NiPt3Si4 (P21/m) by r2SCAN meta-GGA → main component Vzz of the EFG tensor at Ni -2.68 ×10²¹ V/m², electric field gradient asymmetry η at the nickel nucleus 0.21, Ni quadrupolar coupling constant CQ (absolute value) 10.5 MHz, maximum nickel nuclear quadrupole resonance (NQR) frequency 5.29 MHz
La(OH)Se (P2₁/m) by r2SCAN meta-GGA → energy separation ΔE to the next valence band 0.00 eV
Tl₃YAc₂S₆ (C2/m) by r2SCAN+rVV10 → electron effective mass 0.91 mₑ
ZnNi₂O₄ (Cm) by r2SCAN+U → hole effective mass mh* at 4° from the (100) normal 1.9 mₑ, m*h,b 3.8 mₑ, hole effective mass mh* at 4° from [001] 8.1 mₑ